Within DFT (PBEsol), ScNbO4 (Pc) is found to have a CBM effective mass of 1.61 m_0.